Calculated properties

Crystal, Symmetry, System, Functional, Remark, Result
KGaSSe, -, sheet, MS2, doubtful, work function φ 5.92 eV
Ba2ZrSnO6, P4/mmm, (001) plane strained biaxially by +1.2%, rigid-ion Morse (force field), -, energy relative to the unstrained structure 4.487 meV atom⁻¹; half-trace of the in-plane stress tensor (compression negative) 4.032 GPa
Ag2InScO4, P-3m1, (0001) plane strained biaxially by +2%, GGA-PBEsol, -, εzz (z normal to the (0001) plane) -1.068 %
Ge3C, P63mc, -, r2SCAN meta-GGA, -, mean density of states in a window of roughly ±0.2 eV centred on EF 0.132 states/eV per atom
NbWS2Se2, P3m1, -, r2SCAN meta-GGA, -, mean density of states in a window of roughly ±0.2 eV centred on EF 0.448 states/eV per atom
HfZr2O6, P-3m1, at p = 2 GPa, GGA-PBE, -, calculated lowest direct band-gap energy E_dir 3.733 eV
Ge3SSe2, P-3m1, -, MACE-MPA-0 (machine-learned potential), without LO-TO splitting, highest optical phonon frequency at Γ 217 cm-1
TaMoS4, P-6m2, -, vdW-DF-cx, -, mean density of states in a window of roughly ±0.2 eV centred on EF 0.391 states/eV per atom
α-Hf, -, (10-10) plane strained biaxially by -0.75%, r2SCAN meta-GGA, -, mean density of states in a window of roughly ±0.2 eV centred on EF 0.653 states/eV per atom; average band velocity magnitude at EF 4.698 10⁵ m/s; energy relative to the unstrained structure 1.577 meV atom⁻¹; half-trace of the in-plane stress tensor (compression negative) -1.657 GPa
Au3Ag4In5, P3m1, "biaxially strained by +1% in the (0001) plane, cell otherwise fixed", PBE+D3(BJ), -, mean nearest-neighbor separation 2.938 Å; shortest Ag nearest-neighbour distance 2.842 Å; maximum first-shell bond length around silver 3.117 Å
TiMoS4, P-6m2, -, GGA-PBEsol, doubtful: it includes the strain energy of another functional's geometry, ΔEf -1.09 eV per atom
Cd2ZnS2Se, Imm2, -3.6% [010] uniaxial strain, HSE06@PBE, -, calculated band gap 2.01 eV
Ta2Mo2O11, R-3m, "uniaxial [11-20] strain of +2.25%, laterally clamped", DFT-LDA, -, me* 0.67 mₑ
SnC3Si, R3m, at p = 12 GPa, DFT-LDA, -, change in cell volume -5.538 %
HfZr2NbO8, I-4, -1% [001] uniaxial strain, GGA-PBE, -, V/N 11.3 A^3/atom
Cd2PI, P3m1, -2.4% biaxial strain in the (0001) plane, rev-vdW-DF2, -, εzz (z normal to the (0001) plane) 1.318 %